At the r²SCAN+rVV10 level, the reaction Cu(dmap)2 → C10H23CuN2O2* + H* (by C-H scission; Cu(dmap)2 = bis(1-dimethylamino-2-propoxo)copper) on bare Ru(0001) surface (surface cell area 1.57 nm²) (remark: not checked against measurements; other bonds change too) shows a reaction energy (from the separated reactants to the adsorbed products) of -4.97 eV.
At the rev-vdW-DF2//r²SCAN+rVV10 level, the reaction O-H* + HfCl4 → O-HfCl3* + HCl at a full inhibitor layer of (dimethylamino)trimethylsilane (bound by SiMe3(NMe2) + H* → SiC3H9* + C2H7N; 3.1 per nm²), less one molecule per cell, on m-HfO2(-111) with surface hydroxyls present as bridging OH (2.3 nm⁻²) and terminal OH (2.3 nm⁻²) (surface cell area 1.31 nm²) (remark: not checked against measurements; the reference layer relaxed to a lower form) shows a reaction energy (from the separated reactants to the separated products) of -1.12 eV.
At the optB88-vdW//r²SCAN+rVV10 level, the reaction MoO2Cl2 → MoO2Cl* + Cl* at a full inhibitor layer of (dimethylamino)trimethylsilane (bound by SiMe3(NMe2) → SiC5H14N* + ½ H2; 1.9 per nm²) on bare cubic TaN(100), distorted (1.54 nm² cell) (remark: not checked against measurements; its electronic state is in doubt; the ideal slab's distortion is peculiar to this cell) shows a reaction energy (from the separated reactants to the adsorbed products) of -5.54 eV.
According to r²SCAN+rVV10, the reaction [C4H9S]* + RuCpEt(CO)2 → [C4H9S]Ru(C5H5)Et(CO)* + CO (RuCpEt(CO)2 = dicarbonyl(cyclopentadienyl)(ethyl)ruthenium) at a full inhibitor layer of butanethiol (bound by BuSH → C4H9S* + ½ H2; 5.6 per nm²), less one molecule per cell, on clean TiN (100) facet (surface cell area 1.78 nm²) (remark: not checked against measurements; other bonds change too; the reference layer relaxed to a lower form) has a reaction energy (from the separated reactants to the separated products) of 1.84 eV.
According to rev-vdW-DF2//r²SCAN+rVV10, the reaction Ru(chd)(CO)3 → Ru(chd)(CO)2* + CO (Ru(chd)(CO)3 = tricarbonyl(1,3-cyclohexadiene)ruthenium) on OH-terminated disordered RuO2 layer on Ru(0001) at 3.8 OH/nm², modelling native ruthenium oxide (surface cell area 1.57 nm²) (remark: not checked against measurements; its electronic state is in doubt; one patch of a glass that a learned potential made) has a reaction energy (from the separated reactants to the separated products, with the surface annealed) of -0.05 eV.
According to optB88-vdW//r²SCAN+rVV10, the reaction Ru(tmm)(CO)3 → RuC7H6O3* (in which the surface's O-H bond parts; Ru(tmm)(CO)3 = tricarbonyl(trimethylenemethane)ruthenium) at a full inhibitor layer of butanethiol (bound by BuSH + OH* → C4H9S* + H2O; 5.8 per nm²), less one molecule per cell, on hydroxylated hexagonal La2O3(0001), with 10.0 OH per nm² (1.20 nm² cell) (remark: not checked against measurements; other bonds change too; the slab has a lower form; the surface has many forms, and lower ones may exist) has a reaction energy (from the separated reactants to the adsorbed products) of 1.34 eV.
According to r²SCAN+rVV10, the reaction O-H* + Ru(acac)2(CO)2 → O-Ru(acac)(CO)2* + Hacac (Ru(acac)2(CO)2 = bis(acetylacetonato)dicarbonylruthenium) at a full inhibitor layer of acetic acid (bound by AcOH + OH* → C2H3O2* + H2O; 0.7 per nm²) on methylated amorphous SiO2 as a model for SiOCH, with 2.8 Si–CH3 nm⁻² and 1.4 OH nm⁻² (surface cell area 1.45 nm²) (remark: not checked against measurements; one patch of a glass that a learned potential made; the slab may have a lower form) has a reaction energy (from the separated reactants to the adsorbed products) of 0.52 eV and a reaction energy (from the separated reactants to the separated products) of 1.47 eV.
At the ωB97M-V//r²SCAN+rVV10 level, the reaction Mo(PhEt)(PhEt·H)* + H2 → MoH(PhEt)(PhEt·H)* + H* (with that H on an atom that held the fragment) on β-Si3N4(0001) with 6.0 OH and 6.0 NH per nm², carrying the product of O-H* + Mo(PhEt)2 → O-Mo(PhEt)(PhEt·H)* (surface cell area 1.50 nm²) (remark: not checked against measurements; a product has no bond to the surface, and might desorb; other bonds change too; the reference surface relaxed to a lower form; the slab has a lower form; the surface rearranged as it relaxed) shows a reaction energy (from the separated reactants to the adsorbed products) of -0.57 eV.
At the rev-vdW-DF2//r²SCAN+rVV10 level, the reaction [C6H13S]* + MoCl5 → Cl* + [C6H13S]MoCl4* at a full inhibitor layer of hexanethiol (bound by HexSH → C6H13S* + ½ H2; 5.9 per nm²), less one molecule per cell, on bare Mo(110) surface (surface cell area 1.54 nm²) (remark: not checked against measurements; the reference layer relaxed to a lower form) shows a reaction energy (from the separated reactants to the adsorbed products) of -4.12 eV.
According to optB88-vdW//r²SCAN+rVV10, the reaction [C8H17S]* + RuO4 → [C8H17S]ORuO3* at a full inhibitor layer of 1-octanethiol (bound by OctSH → C8H17S* + ½ H2; 6.1 per nm²) on bare Cu(111) surface (surface cell area 1.48 nm²) (remark: not checked against measurements) has a reaction energy (from the separated reactants to the adsorbed products) of -0.40 eV.
At the r²SCAN+rVV10 level, the reaction N-H* + MoOCl4 → N-MoOCl3* + HCl on Si(100)-(2×1) surface with one NH2 and one H per dimer and all NH2 groups aligned on one side of the row (surface cell area 1.18 nm²) (remark: not checked against measurements) shows a reaction energy (from the separated reactants to the separated products) of -0.36 eV.
At the r²SCAN+rVV10 level, the reaction O-[C3H9Si]* + MoO2Cl2 → O-MoOCl2(O[C3H9Si])* at a full inhibitor layer of (dimethylamino)trimethylsilane (bound by SiMe3(NMe2) + H* → SiC3H9* + C2H7N; 2.3 per nm²), less one molecule per cell, on rutile SnO2(110), hydroxylated (terminal OH: 4.7 nm⁻², bridging OH: 4.7 nm⁻²) (surface cell area 1.29 nm²) (remark: not checked against measurements; sensitive to the slab's thickness) shows a reaction energy (from the separated reactants to the adsorbed products) of -0.88 eV.
According to rev-vdW-DF2//r²SCAN+rVV10, the reaction O-H* + Ru(tmm)(CO)3 → O-Ru(CO)3(tmm·H)* (Ru(tmm)(CO)3 = tricarbonyl(trimethylenemethane)ruthenium) at a full inhibitor layer of aniline (bound by aniline + OH* → C6H6N* + H2O; 2.7 per nm²) on amorphous MoO3 with 4.1 OH per nm² (a model of molybdenum's native oxide) (1.46 nm² cell) (remark: not checked against measurements; a structure isn't fully relaxed; a surface atom is drawn up, over an unknown barrier; one patch of a glass that a learned potential made) has a reaction energy (from the separated reactants to the adsorbed products) of 0.15 eV.
According to rev-vdW-DF2//r²SCAN+rVV10, the reaction Hf(NMe2)4 → C8H23HfN4* + H* (by C-H scission; Hf(NMe2)4 = tetrakis(dimethylamido)hafnium) at a full inhibitor layer of (tert-butyl)(dimethylamino)dimethylsilane (bound by SiMe2(tBu)(NMe2) → SiC8H20N* + ½ H2; 2.0 per nm²) on bare W(110) surface (surface cell area 1.48 nm²) (remark: not checked against measurements; a product has no bond to the surface, and might desorb; the inhibitors move aside, over an unknown barrier) has a reaction energy (from the separated reactants to the adsorbed products) of 1.47 eV.
According to rev-vdW-DF2//r²SCAN+rVV10, the reaction Mo(PhEt)* + H2 → Mo(H2)* + PhEt on amorphous WO3 with 4.1 OH per nm² (a model of tungsten's native oxide), carrying the product of Mo(PhEt)2 → Mo(PhEt)* + PhEt (surface cell area 1.46 nm²) (remark: not checked against measurements; one patch of a glass that a learned potential made; the precursor's own reaction is doubtful) has a reaction energy (from the separated reactants to the separated products) of 1.13 eV and a reaction energy (from the separated reactants to the separated products, with the surface annealed) of 0.69 eV.
At the optB88-vdW//r²SCAN+rVV10 level, the reaction O-H* + Ru(PhEt)(Et-chd) → O-Ru(PhEt)(Et-chd·H)* (Ru(PhEt)(Et-chd) = (1-ethyl-1,4-cyclohexadiene)(ethylbenzene)ruthenium) on OH-covered wurtzite CoO(0001) (5.7 bridging OH/nm²) as a model for the native oxide on Co (surface cell area 1.40 nm²) (remark: not checked against measurements; this method nearly closes the oxide's gap) shows a reaction energy (from the separated reactants to the adsorbed products) of -0.74 eV.